Simulation summary

A Hf atom (bonded to 4 Cl, and to 2 N of the surface) of intact adsorbed HfCl4 on GaN(10-10) surface with every topmost Ga capped by one NH2 and every topmost N by one H (surface concentration Γ = 1.01 nm⁻²) was studied in r2SCAN on r2SCAN+rVV10 geometries, where its Bader charge of Hf (ground state) equals 2.44 e, its Bader charge of Hf (with the core hole, counting its charge) equals 2.45 e and its adsorbate's gain of Bader electrons with the core hole (which overstates the charge transfer) equals 0.28.

Within r2SCAN on r2SCAN+rVV10 geometries, a surface Hf atom (bonded to 6 O, and to O of the adsorbate; 1.1 Å below the adsorbate-free surface's top heavy atom) beside intact adsorbed iPrOH on hydroxylated monoclinic HfO2(001), with 7.6 bridging OH per nm² (coverage 0.95 per nm²) is found to have a Bader charge of Hf (ground state) of 2.64 e and a Bader charge of Hf (with the core hole, counting its charge) of 2.80 e.

Within r2SCAN on r2SCAN+rVV10 geometries, a Hf atom (bonded to 4 Cl, and to O of the surface) of intact adsorbed HfCl4 on α-quartz-type SiO2(10-10) with a vicinal silanol density of 7.6 per nm² (surface concentration Γ = 0.76 nm⁻²) is found to have a Bader charge of Hf (ground state) of 2.40 e, a Bader charge of Hf (with the core hole, counting its charge) of 2.41 e and an adsorbate's gain of Bader electrons with the core hole (which overstates the charge transfer) of 0.12.

Within r2SCAN+rVV10, a single Hf atom adsorbed on a free-standing 1H-MoS2 monolayer containing one substitutional Re at one Mo site (at the site where it adsorbs) is found to have a Bader charge of Hf of 1.69 e, a Hirshfeld moment of Hf of 0.25 μB, a net spin moment of 1 μB, a shortest Hf-S distance of 2.29 Å and a shortest Hf-Re distance of 2.63 Å.

Within r²SCAN, substitutional Hf on the Zr site in amorphous Zr41Si11N48 (arithmetic mean over sites) (remark: a learned potential made the glass) is found to have a Bader charge of Hf of 2.20 e, a Bader volume of Hf of 12.0 Å³, a magnetic moment of Hf of 0 μB and a distance from Hf to its nearest atom of 2.05 Å.

Within r²SCAN, a vacancy–yttrium defect pair (V_O–Y_Hf) in hafnium(IV) silicate (I41/amd, #141) (charge -1, atom: Hf with 7 O at 2.09 to 2.26 Å, 2.3 Å from the defect) is found to have a Bader charge of Hf (ground state) of 2.64 e and a change in the Bader charge of Hf (from the perfect crystal) of -0.10 e.

A hydrogen–scandium defect pair (H_i–Sc_Hf) in ordered Hf0.5Zr0.5O2 (Pc, #7) (polar orthorhombic phase, Hf and Zr in alternate (001) planes, charge -2, atom: Hf with 1 H at 2.00 Å and 7 O at 2.07 to 2.43 Å, 2.0 Å from the defect) was studied in r²SCAN, where its Bader charge of Hf (ground state) equals 2.59 e and its change in the Bader charge of Hf (from the perfect crystal) equals -0.07 e.

A Hf atom (bonded to 4 I, and to 2 O of the surface) of intact adsorbed HfI4 on hydroxylated (001) surface of anatase TiO2 with 4.7 terminal OH groups per nm² (surface concentration Γ = 0.78 nm⁻²) was studied in r2SCAN on r2SCAN+rVV10 geometries (remark: the real surface's full reconstruction is left out), where its Bader charge of Hf (ground state) equals 2.26 e, its Bader charge of Hf (with the core hole, counting its charge) equals 2.10 e and its adsorbate's gain of Bader electrons with the core hole (which overstates the charge transfer) equals 0.36.

A nitrogen–hafnium defect pair (N_O–Hf_La) in hexagonal lanthanum sesquioxide (charge -2, on the O site with 4 La at 2.37 to 2.45 Å, atom: Hf with 1 N at 2.02 Å and 4 O at 2.07 to 2.23 Å, part of the defect) was studied in r²SCAN, where its Bader charge of Hf (ground state) equals 2.39 e.

A Hf atom (bonded to 6 O at 2.00 to 2.34 Å and 1 Cl at 2.62 Å; bonded to the added Cl; 2.9 Å into the orthorhombic Hf0.5Zr0.5O2 from the electrode's outer plane that the polarization points towards) at interstitial Cl (1.5 Å into the orthorhombic Hf0.5Zr0.5O2 from the electrode's outer plane that the polarization points towards) in a stack of o-phase Hf0.5Zr0.5O2 MIM stack (TiN(111) electrodes, O excess of 5.6 atoms nm⁻²) was studied in r²SCAN (remark: one small model of the interface; the oxide has a head-to-head domain wall; includes a wider rearrangement of the stack; atoms move off their sites), where its Bader charge of Hf (ground state) equals 2.65 e and its gain of electrons on the atom with a core hole (in the bands within about 1 eV of the Fermi level) equals 0.76.

Hafnium replacing tantalum in Ta4N3 (I4/mmm, #139) (vacancy-ordered rock-salt structure, lowest-energy inequivalent site) was studied in r²SCAN, where its Bader charge of Hf equals 1.86 e, its magnetic moment of Hf equals 0 μB, its relaxation volume equals 2.1 Å³ and its shortest Hf-N distance equals 2.21 Å.

Within r2SCAN on r2SCAN+rVV10 geometries, a Hf atom (in C6H17HfN2O; bonded to 2 N and O, and to 3 O of the surface) of the adsorbed product of the step O-Hf(NEtMe)3* + H2O → O-Hf(NEtMe)2(OH)* + HNEtMe (earlier: Hf(NEtMe)4 binds at O-H and loses NEtMe as HNEtMe) on hydroxylated monoclinic ZrO2(001), with 7.5 bridging OH per nm² (coverage 0.93 per nm²) (remark: the product may have lower forms) is found to have a Bader charge of Hf (ground state) of 2.55 e, a Bader charge of Hf (with the core hole, counting its charge) of 2.61 e and an adsorbate's gain of Bader electrons with the core hole (which overstates the charge transfer) of 0.31.